Formula	Space group	System	Functional	Remark	Result
HgLiBr3	C2/m, #12	(001) biaxial strain, ε = -0.5%	PBEsol+D3(BJ)	-	volume 26.0 Å³ per atom
HfLi2Cs2Se4	C222, #21	-	r²SCAN	-	lattice constant a 6.368 Å; lattice constant b 14.31 Å; lattice constant c 6.351 Å; density 4.443 g/cm³; mean distance to the nearest neighbour 2.815 Å; mean distance from Cs to its 16 nearest neighbours 4.067 Å
Ta3Nb3As3Sb2P	C2	-0.75% biaxial strain in the (001) plane	r²SCAN	without LO-TO splitting	top optical phonon 347 cm⁻¹
Zn2MgSrH4F4	Cmmm, #65	-	HSE06	-	calculated band gap 4.77 eV
GaLiSSe	I212121, #24	-	GGA-PBEsol	-	hole mass (harmonic mean over directions) 0.511 m_e; shear modulus (Hill average) 19.53 GPa; Young's modulus (Hill average) 50.80 GPa; Poisson's ratio (Hill average) 0.300; longitudinal speed of sound in a polycrystal 4.322 km/s
In3Rh5PdGd3	Imm2, #44	-	r²SCAN	doubtful: the cell and its end members may not have kept one structure	energy of mixing from GdPd2In and GdRh2In in the Fm-3m structure 18.49 meV/atom
LaYGaIn	F-43m	-	r²SCAN	-	density 6.379 g/cm³; mean distance to the nearest neighbour 3.267 Å; lattice constant a 7.544 Å; mean distance from the In site to its 8 nearest neighbours 3.267 Å
AgZn2InSe4	I-42m	-	TM	-	hole mass (harmonic mean over directions) 0.210 m_e
MgLi2Br4	Cmmm, #65	shear strain of +2.25% between the [100] and [001] directions	GGA-PBEsol	-	energy relative to the unstrained cell 0.421 meV/atom; shear stress 0.260 GPa
GaAuSe2	P42/m, #84	(110) biaxial strain, ε = +2%	GGA-PBEsol	-	calculated band gap 1.99 eV
CaSr2Se3	P-3m1, #164	-	GGA-PBEsol	-	bulk modulus 47 GPa
InSc2LuN4	I4/mmm, #139	-	r²SCAN	-	density 7.341 g/cm³; mean distance to the nearest neighbour 2.297 Å; lattice constant a 4.624 Å; lattice constant c 9.220 Å; mean distance from the Lu site to its 6 nearest neighbours 2.302 Å
GaV5	Cmmm, #65	-	r2SCAN+D3(BJ)-ATM	-	density of states within about 0.2 eV of the Fermi level 0.935 states/eV per atom
BaCu3Si	R3m	-	GGA-PBEsol	without LO-TO splitting	top optical phonon 333 cm⁻¹
Pb2Cd2P3Sb	C2, #5	-	r2SCAN+rVV10	-	calculated band gap 0.00 eV
MnTa5	P4/mmm, #123	-	r²SCAN	-	density of states within about 0.2 eV of the Fermi level 0.823 states/eV per atom